## FeB-type hafnium monosilicide (Pnma), (001) surface orientation, in-plane transport direction orthogonal to [010], no grain boundaries, purely diffuse surface scattering
r²SCAN + a Boltzmann size-effect model results
remark: not checked against measurements; its bulk resistivity comes from a calculation that missed its lab check
square-wire resistivity at 295 K (5 nm wide): 84.3 μΩ cm
square-wire resistivity at 295 K (10 nm wide): 51.3 μΩ cm
square-wire resistivity at 295 K (20 nm wide): 34.4 μΩ cm

## amorphous oxide with a metal composition of In:Ga:Zn = 4:2:3, Zn atom (bonded to 4 O; 3.57 Å from the defect) at interstitial H (charge -1; as H on metal; nearest metals Zn at 1.6 Å, In at 2.1 Å, In at 2.9 Å, In at 3.0 Å and In at 3.1 Å)
DFT (r2SCAN) results
remark: not checked against measurements; a learned potential made the glass; usually not the lowest form at this charge; without the cell's charged background, about 0.2 eV higher per unit of positive charge; with the core hole its sign may differ
initial-state Zn 1s binding-energy shift (relative to its element's mean in the defect-free film): 0.11 eV
initial-state Zn 1s binding-energy shift (relative to the same atom without the defect): -0.18 eV

## amorphous InGaZnO4 (cooled at 3 K/ps), Zn atom (bonded to 4 O; 3.49 Å from the defect) at interstitial H (charge -1; as a hydroxyl; nearest metals Ga at 2.2 Å, In at 2.5 Å, Zn at 2.6 Å, Ga at 2.7 Å and Ga at 2.8 Å)
DFT (r2SCAN) results
remark: not checked against measurements; a learned potential made the glass; it may ionize in a larger cell; metals trap two of the electrons, and in HSE06 such forms are almost never as stable as charge +1; includes a lasting rearrangement of the glass; without the cell's charged background, about 0.2 eV higher per unit of positive charge; with the core hole its sign may differ
initial-state Zn 1s binding-energy shift (relative to its element's mean in the defect-free film): 0.24 eV
initial-state Zn 1s binding-energy shift (relative to the same atom without the defect): 0.01 eV

## zincblende SiGe, V(Si)–V(Ge), an ordered alloy, charge -3, spin 1/2, about C1 symmetry, nucleus: Si with 3 Ge at 2.48 to 2.60 Å and 1 Si at 2.80 Å, 4.29 Å from the atom with the most spin
hybrid DFT (HSE06) results
remark: sensitive to the k-mesh; rough, as it's sensitive to the k-mesh; the isotropic part lacks core polarization
isotropic ²⁹Si hyperfine coupling a: 58.9 MHz
axial ²⁹Si hyperfine coupling b (A∥ = a + 2b): -2.11 MHz